r2SCAN+rVV10 on rescaled r2SCAN geometries predicts that interstitial N in W2C [P-31m] (N takes a site of C and pushes that atom out, under 1 bar of N2, if no compound forms) (remark: not checked against measurements; the lowest interstitial has a host atom off its site, which may take a high barrier to reach; in the undisturbed crystal it would dissolve less, bind to vacancies more strongly and perhaps move faster) has a log10 of the solubility in N atoms per host atom (100 °C) of -15.2, a log10 of the solubility in N atoms per host atom (400 °C) of -10.4 and a log10 of the solubility in N atoms per host atom (800 °C) of -8.1.

LAK on r2SCAN geometries gives MgZnO2 (Pmc21) with 12.5% of the Mg sites occupied by Si (2.6×10²¹ cm⁻³) (ordered alloy, periodic dopants in charge state q = 0, undoped lattice parameters from r2SCAN, w/o SOC) (remark: the same calculation in HSE06 missed its lab check) an optical effective mass along a (undoped host with as many electrons in rigid bands) of 0.721 m_e, an optical effective mass along b (undoped host with as many electrons in rigid bands) of 0.814 m_e and an optical effective mass along c (undoped host with as many electrons in rigid bands) of 0.701 m_e.

r2SCAN+rVV10 gives the reaction O-SnMe3* + H2O → O-SnMe2(OH)* + CH4 (co-reactant's ligand exchange; following O-H* + SnMe4 → O-SnMe3* + CH4; the grafted Sn is bonded to one O of the surface) on hydroxylated wurtzite ZnO(0001), with 5.6 bridging OH per nm² (1.08 nm² cell) (remark: the polar slab has an unscreened field) a zero-point correction to the adsorption energy before reaction of 0.15 eV and a zero-point correction to the reaction energy (from the separated reactants to the separated products) of 0.04 eV.

binary-encounter-Bethe (BEB) theory on Hartree-Fock orbitals with an ωB97M-V threshold predicts that gaseous SiBr(NMe2)3 (name: bromotris(dimethylamino)silane) (remark: this method missed its lab check) has a peak total electron-impact ionization cross section of 29.8 Å².